Computed values

[DD-RSH-CAM] Ge₄Se₃S in P1̄, No. 2, substitutional Zr impurity at the Ge site (Zr(Ge)), atomic position 2i: 0.24, 0.62, 0.62 (remark: further charges may be stable): zero-phonon line (ZPL) for electron capture at q = +2 = 0.87 eV, relaxation energy for electron capture in charge state +2 = 0.21 eV, mean phonon energy ħω for electron capture at q = +2 = 21 meV, Huang–Rhys factor (lower bound) for electron capture in the +2 charge state = 9.9, classical nonradiative multiphonon (NMP) barrier for electron capture in charge state +2 = 0.53 eV, emission peak energy for radiative electron capture in charge state +2 = 0.66 eV
[HSE06] hafnium zirconate (HfZrO₄) in Pc, No. 7, vacancy–Sc complex (V(O)–Sc(Hf)), ordered alloy: (2+/+) double donor level above the valence band = 0.42 eV, (2+/+) double donor level below the conduction band = 5.16 eV, (+/0) donor level above the valence band = 4.07 eV, donor ionization energy (+/0) = 1.51 eV, acceptor ionization energy (0/-) = 4.27 eV, (0/-) acceptor level below the conduction band = 1.31 eV
[r2SCAN+rVV10] CdGe₀.₆₅Sn₀.₃₅As₂ in I4̄2d, No. 122, randomly substituted solid solution: mixing enthalpy ΔH_mix = 5.4 meV per atom, interaction parameter Ω = 0.094 eV per shared site, theoretical density = 5.61 g/cc, relative volume of mixing ΔV_mix/V_Vegard = 0.0 %
[r2SCAN with HSE06 band edges] Ba₂InGaO₅ in Imma, No. 74, substitutional Mg impurity at the In site (Mg(In)) (remark: further charges may be stable): emission bandwidth at 300 K for electron capture by a center of charge 0 = 0.57 eV
[r2SCAN] chalcopyrite CdGeP2 in I-42d, (001) surface, ending in half a plane of P over CdGe: out-of-plane displacement of outer phosphorus atoms (positive away from the slab centre) = 0.11 Å
[r2SCAN] CoRu₃ in P6̄m2, No. 187, (101̄1) surface, Ru termination above Ru and Co: workfunction = 4.80 eV
[r2SCAN with HSE06 band edges] InGaO₃ in R3̄, No. 148, substitutional Cl impurity at the O site (Cl(O)): (+/0) donor level above the valence band = 3.40 eV, donor ionization energy (+/0) = 0.02 eV
[r2SCAN] LaMg₃Zn₂ in C2/m, No. 12, (311) surface, Zn termination above Zn and La₂Mg₆: surface energy per unit area = 0.87 J m-2